We ran PBEsol on monoclinic WHfSi<sub>2</sub> (space group P2<sub>1</sub>/m, no. 11) and found that its Debye temperature from elastic constants is 407.4 K.